{"compound": "ferroelectric LiNbO3", "space_group": "R3c", "system": "Re on Li's site", "method": "r2SCAN", "remark": "the spin is unsure", "local moment on the Re atom (charge +5, in its PAW sphere) [μB]": 0.77, "local moment on the Re atom (charge +4, in its PAW sphere) [μB]": 1.57, "local moment on the Re atom (charge +3, in its PAW sphere) [μB]": 2.37, "local moment on the Re atom (charge +2, in its PAW sphere) [μB]": 1.77}